DFT results

According to r²SCAN+rVV10, Cu2In2SeS3 in C2 has a D_calc of 5.09 g/cc, an energy above the lowest-energy combination of other phases of 2 meV atom⁻¹ and an E_coh per atom of 3.79 eV atom⁻¹.
According to r2SCAN, Zr5Sn3H in P63/mcm has a D_calc of 7.36 g/cc, an E_coh per atom of 5.15 eV atom⁻¹ and a N(E_F) of 0.639 per eV per atom.
At the r²SCAN+rVV10 level, Pb4SeS3 in R-3m shows a D_calc of 7.75 g/cc, an energy above the lowest-energy combination of other phases of 4 meV atom⁻¹ and an E_coh per atom of 3.71 eV atom⁻¹.
At the r²SCANh level, PdAu8Sc7S16 in C2/m shows a D_calc of 5.80 g/cc and an energy above the lowest-energy combination of other phases of 47 meV atom⁻¹.
According to r²SCAN+rVV10, GeAs4Se8 in F-43m has a D_calc of 5.05 g/cc, an energy above the lowest-energy combination of other phases of 47 meV atom⁻¹ and an E_coh per atom of 3.04 eV atom⁻¹.
At the r²SCAN+rVV10 level, RbScS2 in R-3m shows a D_calc of 3.37 g/cc, an energy above the lowest-energy combination of other phases of -60 meV atom⁻¹ and an E_coh per atom of 4.82 eV atom⁻¹.
At the r²SCAN+rVV10 level, Na3ScCl6 in P21/c shows a D_calc of 2.37 g/cc, an energy above the lowest-energy combination of other phases of -5 meV atom⁻¹ and an E_coh per atom of 3.85 eV atom⁻¹.
At the r2SCAN level, Li3DyPd8Sn4 in P4/mmm shows a D_calc of 9.47 g/cc, an energy above the lowest-energy combination of other phases of 27 meV atom⁻¹ and a N(E_F) of 0.41 per eV per atom.
At the optB86b-vdW level, Ca2CdP2 in Cmc21 shows a D_calc of 3.65 g/cc and an energy above the lowest-energy combination of other phases of -39 meV atom⁻¹.
At the r2SCAN level, LiCu7Sb8F48 in Fm-3m shows a D_calc of 3.73 g/cc, an energy above the lowest-energy combination of other phases of 59 meV atom⁻¹ and an E_coh per atom of 3.67 eV atom⁻¹.
At the r²SCAN+rVV10 level, HfZr3N2 in Amm2 shows a D_calc of 8.39 g/cc, an energy above the lowest-energy combination of other phases of 3 meV atom⁻¹, an E_coh per atom of 7.13 eV atom⁻¹ and a N(E_F) of 0.41 per eV per atom.
At the r²SCAN+rVV10 level, BaIn2Te4 in Cccm shows a D_calc of 5.49 g/cc, an energy above the lowest-energy combination of other phases of -55 meV atom⁻¹ and an E_coh per atom of 3.44 eV atom⁻¹.
According to r²SCAN+rVV10, Zr3Cd4 in I4/mmm has a D_calc of 8.09 g/cc, an energy above the lowest-energy combination of other phases of 6 meV atom⁻¹, an E_coh per atom of 3.47 eV atom⁻¹ and a N(E_F) of 0.62 per eV per atom.
According to r2SCAN, alpha-Zr in P63/mmc (nonmagnetic calculation) has a D_calc of 6.44 g/cc, an E_coh per atom of 5.67 eV atom⁻¹ and a N(E_F) of 0.766 per eV per atom. As measured, Zr (P63/mmc) has a cohesive energy of 6.31 eV per atom (sublimation energy). As measured, Zr (α, hcp, P63/mmc) has a density of 6.52 g/cm³ (293 K).
At the r2SCAN level, Co16PtSi15 in Fm-3m shows a D_calc of 7.59 g/cc, an energy above the lowest-energy combination of other phases of 147 meV atom⁻¹, an E_coh per atom of 5.05 eV atom⁻¹ and a N(E_F) of 0.19 per eV per atom.
According to r²SCAN+rVV10, Sr2PbO4 in Pbam has a D_calc of 6.84 g/cc, an energy above the lowest-energy combination of other phases of -39 meV atom⁻¹ and an E_coh per atom of 4.96 eV atom⁻¹.
At the r²SCAN+rVV10 level, CrNb3Se10 in Cm shows a D_calc of 5.93 g/cc, an energy above the lowest-energy combination of other phases of 26 meV atom⁻¹, an E_coh per atom of 4.45 eV atom⁻¹ and a N(E_F) of 0.21 per eV per atom.
At the PBEsol level, La11Rh4In9 in Cmmm shows a D_calc of 7.77 g/cc, an energy above the lowest-energy combination of other phases of -30 meV atom⁻¹ and a N(E_F) of 0.82 per eV per atom.
According to r²SCAN+rVV10, Sc2Co in I4/mcm has a D_calc of 4.45 g/cc, an energy above the lowest-energy combination of other phases of 68 meV atom⁻¹, an E_coh per atom of 4.60 eV atom⁻¹ and a N(E_F) of 0.97 per eV per atom.
According to r2SCAN, Ru4Ir3 in R-3m has a D_calc of 16.84 g/cc, an energy above the lowest-energy combination of other phases of 49 meV atom⁻¹, an E_coh per atom of 6.66 eV atom⁻¹ and a N(E_F) of 0.93 per eV per atom.
According to r²SCAN+rVV10, Mo3I8 in P-3m1 has a D_calc of 5.84 g/cc, an energy above the lowest-energy combination of other phases of 153 meV atom⁻¹, an E_coh per atom of 2.93 eV atom⁻¹ and a N(E_F) of 0.23 per eV per atom.
According to r2SCAN, Na2PdO2 in Immm has a D_calc of 4.55 g/cc, an energy above the lowest-energy combination of other phases of -78 meV atom⁻¹ and an E_coh per atom of 3.62 eV atom⁻¹. Experimentally, Na2PdO2 (orthorhombic) has a density of 4.6 g/cm³ (X-ray density, X-ray diffraction).
At the r²SCAN-L level, Ba3Ag11 in Immm shows a D_calc of 7.59 g/cc and a N(E_F) of 0.33 per eV per atom.
At the r²SCAN+rVV10 level, Pb4SnS5 in R-3m shows a D_calc of 7.13 g/cc and an E_coh per atom of 3.75 eV atom⁻¹.
According to PBEsol, LiPd7As2 in I4/mmm has a D_calc of 9.69 g/cc, an energy above the lowest-energy combination of other phases of 74 meV atom⁻¹ and a N(E_F) of 0.39 per eV per atom.
According to r²SCAN+rVV10, Sr2AuSb in Fm-3m has a D_calc of 6.82 g/cc, an energy above the lowest-energy combination of other phases of 16 meV atom⁻¹ and an E_coh per atom of 3.68 eV atom⁻¹.
At the r2SCAN level, Cs12Pb11SiBr24Cl12 in P1 shows a D_calc of 4.60 g/cc, an energy above the lowest-energy combination of other phases of 35 meV atom⁻¹ and an E_coh per atom of 3.07 eV atom⁻¹.
At the revTPSS level, antiperovskite Sc3InN in Pm-3m shows a D_calc of 5.00 g/cc and a N(E_F) of 0.47 per eV per atom.
According to r2SCAN, Ba2MnO4 in I4/mmm has a D_calc of 6.41 g/cc, an energy above the lowest-energy combination of other phases of 30 meV atom⁻¹ and an E_coh per atom of 5.32 eV atom⁻¹.
At the r²SCANh level, La16FeO16Se3S8 in Cm shows a D_calc of 5.53 g/cc and an energy above the lowest-energy combination of other phases of 87 meV atom⁻¹.
According to r2SCAN, Ta2OsB2 in P4/mnc has a D_calc of 16.08 g/cc, an energy above the lowest-energy combination of other phases of 9 meV atom⁻¹, an E_coh per atom of 7.94 eV atom⁻¹ and a N(E_F) of 0.38 per eV per atom.
According to r2SCAN, SrLaAuSi3 in Fmmm has a D_calc of 6.10 g/cc, an energy above the lowest-energy combination of other phases of 36 meV atom⁻¹, an E_coh per atom of 4.62 eV atom⁻¹ and a N(E_F) of 0.43 per eV per atom.